BaRhIrAs2 in I-4m2, Ir-193 Mossbauer data | r2SCAN | quadrupole splitting (Ir) 0.31 mm/s | field gradient Vzz (Ir) 2.01 ×10²¹ V/m² | field gradient's asymmetry (Ir) 0.00
Hf4AuGaN2 in P-6m2 | r2SCAN | field gradient Vzz (Au) -53.4 ×10²¹ V/m² | field gradient's asymmetry (Au) 0.00 | quadrupole coupling size (Au) 706 MHz | highest NQR line (Au) 353 MHz
vanadium/Ga2AsP (001) | r2SCAN with HSE06 band edges (remark: this method failed a lab check: a barrier's change between two contacts on one III–V crystal; this method failed a lab check: a barrier's change between two nitrides or other such compounds on Si or Ge) | hole barrier 0.70 eV
Cd2GeAs4 in Pnma | HSE06 with spin–orbit coupling | undoped Seebeck coefficient (a, 300 K) -617 μV/K
K6Br5 in C2/m | r2SCAN+rVV10 | electrons per atom (filled shells, K 3p) 5.9 | band centre from the valence band top (filled shells, K 3p) -15.71 eV | electrons per atom (filled shells, Br 4p) 5.8 | band centre from the valence band top (filled shells, Br 4p) -4.72 eV
Y2MgMnC in P4/mmm | r2SCAN with spin–orbit coupling | orbital moments (spins along c, Mn) 0.004 μB | orbital moments (spins along a, Mn) 0.004 μB
tetragonal CdZnTe2 (112) [zincblende (110)] on top of silica (100) (I-42d) | r2SCAN+rVV10 with HSE06 band edges | valence offset (film less substrate) 4.46 eV | conduction offset (film less substrate) -1.84 eV
Zr2MnNi2 in Immm | r2SCAN with spin–orbit coupling | orbital moments (spins along c, Zr) -0.007 μB | orbital moments (spins along c, Mn) 0.012 μB | orbital moments (spins along b, Mn) 0.011 μB
Bi4GeTe7 in P-3m1, hole-type charge carriers | r2SCAN with spin–orbit coupling (remark: The undoped crystal's own electrons and holes change the coefficient by 10 μV/K or more up to 10¹⁹ per cm³ at 300 K, up to 10²⁰ at 600 K and up to 10²⁰ at 900 K, and the second set's often at heavier doping and lower temperature too. Those values hang on the gap, and on giving electrons and holes the same relaxation time. r2SCAN can close a real gap. HSE06 gives these bands a gap of 0.01 eV) | Seebeck coefficient at 900 K (doping 1e+18 per cm³) 6 μV/K | Seebeck coefficient at 900 K (doping 1e+19 per cm³) 24 μV/K
cubic ScNi2 (100) covered by tetragonal niobium arsenide (001) | r2SCAN+rVV10 (remark: the work of separation and contact potential missed their lab checks) | work of separation 2.61 J/m² | contact potential 0.58 eV
Y2IrGe in P21/m | r2SCAN | field gradient Vzz (Ir) 36.3 ×10²¹ V/m² | field gradient's asymmetry (Ir) 0.51 | quadrupole coupling size (Ir) 715 MHz | highest NQR line (Ir) 373 MHz | field gradient's asymmetry (Ge) 0.36
AlSnSbO6 in P-31c, Nb replacing Sn (NbSn) | r2SCAN with HSE06 band edges (remark: further charges may be stable) | classical barrier to nonradiative capture (hole capture at charge 0) 1.80 eV
Si in Ia-3, at 600 K | r2SCAN | frequency below which heat is carried (50%) 90 cm-1 | frequency below which heat is carried (90%) 234 cm-1
SrCaSn in Pnma, Sn vacancy defect (VSn) | HSE06 (remark: further charges may be stable) | transition level above valence band (+2/+1) 0.48 eV | transition level below conduction band (+2/+1) 0.19 eV
α-yttrium dicarbide, at 300 kelvin | r2SCAN | four phonon percent of heat carrying phonons scattering 35 | tunnelling percent of conductivity 0.00
Sr3Sb2O in Cmcm | r2SCAN+rVV10 | daylight through a 10 nm film 75 %
Li2CeScSe4 in P2/m | r2SCAN shifted to the HSE06 gap | refractive index at long wavelengths 2.34 | electronic permittivity 5.50 | refractive index at 589 nm 2.47 | birefringence at long wavelengths 0.125 | birefringence at 589 nm 0.177 | onset of direct absorption at 1 per μm 2.36 eV
Sr4AuBi2Sb2 in C2/m | r2SCAN+rVV10 | field gradient Vzz (Au) -59.5 ×10²¹ V/m² | field gradient's asymmetry (Au) 0.18
Rb3Fe2H9 in P63/mmc | r2SCAN shifted to the HSE06 gap | refractive index at long wavelengths 1.76 | electronic permittivity 3.11 | refractive index at 589 nm 1.83 | birefringence at long wavelengths 0.361 | birefringence at 589 nm 0.511 | Abbe number 9.6
MnIrZn4 in Cmcm, Ir-193 Mossbauer data | r2SCAN | quadrupole splitting (Ir) -2.07 mm/s | field gradient Vzz (Ir) -13.4 ×10²¹ V/m² | field gradient's asymmetry (Ir) 0.04
Sr3BN3 in P4/mmm, O replacing N (ON), 1c (0.5, 0.5, 0) | r2SCAN with HSE06 band edges (remark: further charges may be stable) | transition level above valence band (+1/0) 1.31 eV
moskvinite KNa2YSi6O15, at 600 kelvin | r2SCAN | median free path (heat carriers) 3.5 nm | median lifetime (heat carriers) 1.3 ps
Cs2IrH4F10 in P21/c, Ir-193 Mossbauer data | r2SCAN | quadrupole splitting (Ir) -6.33 mm/s | field gradient Vzz (Ir) -40.5 ×10²¹ V/m² | field gradient's asymmetry (Ir) 0.27
LaIrIn4 in Pmma | r2SCAN | quadrupole coupling size (Ir) 138 MHz | highest NQR line (Ir) 69.8 MHz
ZnSnP14 in Pnma | r2SCAN with spin–orbit coupling (remark: The undoped crystal's own electrons and holes change the coefficient by 10 μV/K or more up to 10¹⁸ per cm³ at 900 K, and the second set's often at heavier doping and lower temperature too. Those values hang on the gap, and on giving electrons and holes the same relaxation time. r2SCAN usually makes a gap too narrow. In the DFT code and without spin-orbit coupling, HSE06 gives these bands a gap of 1.88 eV) | undoped Seebeck coefficient (b, 600 K) -787 μV/K | undoped Seebeck coefficient (c, 600 K) -124 μV/K
orthorhombic SiP in Cmc21, holes | r2SCAN with spin–orbit coupling | Seebeck coefficient at 300 K (doping 1e+21 per cm³) 54 μV/K
KAuI2Br2 in P21/c, Au-197 Mossbauer data | r2SCAN+rVV10 | quadrupole splitting (Au) 0.88 mm/s | field gradient Vzz (Au) 8.13 ×10²¹ V/m² | field gradient's asymmetry (Au) 0.39
Bi4As2S3 in P-3m1, holes | r2SCAN with spin–orbit coupling (remark: The undoped crystal's own electrons and holes change the coefficient by 10 μV/K or more up to 10¹⁹ per cm³ at 300 K, up to 10²⁰ at 600 K and up to 10²⁰ at 900 K, and the second set's often at heavier doping and lower temperature too. Those values hang on the gap, and on giving electrons and holes the same relaxation time. r2SCAN usually makes a gap too narrow. HSE06 gives these bands a gap of 0.10 eV) | highest power factor over relaxation time (300 K) 22 ×10¹⁰ W/(m K² s) | highest power factor over relaxation time (600 K) 52 ×10¹⁰ W/(m K² s) | highest power factor over relaxation time (900 K) 71 ×10¹⁰ W/(m K² s)
PZT 50/50 in R3m, Ni replacing Ti (NiTi) | r2SCAN with HSE06 band edges (remark: this method failed its lab check on such levels) | transition level above valence band (+2/0) 0.26 eV
FeNi2Rh5 in I4/mmm | r2SCAN with spin–orbit coupling | orbital moments (spins along c, Fe) 0.055 μB | orbital moments (spins along a, Fe) 0.059 μB
YScO2Se in P21/m, Mn replacing Sc (MnSc), defect formation energy minimized over growth conditions | r2SCAN with HSE06 band edges | formation energy with Fermi level at valence band top (charge +1) 1.35 eV | formation energy with Fermi level at valence band top (charge 0) 1.41 eV
FeNi2Pd8 in C2/m | r2SCAN with spin–orbit coupling | orbital moments (spins along b, Fe) 0.061 μB | orbital moments (spins along b, Ni) 0.078 μB | orbital moments (spins along [−0.05 0 1], Fe) 0.063 μB | orbital moments (spins along [−0.05 0 1], Ni) 0.081 μB